Within r²SCAN, interstitial C at the coincidence interface of Si-terminated CoSi2(111) with N-terminated wurtzite AlN(000-1) (1 solute per 1.10 nm², 9:13 surface unit cell match, twist angle 13.9°, AlN strain 0.7% and 0.7%) (remark: not checked against measurements; an idealized interface, with no sites tried inside the AlN; it's nearly two separate defects in one place) is found to have a segregation energy from its most stable form, which pushes one Co off its site into an interstice, in bulk CoSi2 (negative if bound) (most stable site) of -1.97 eV.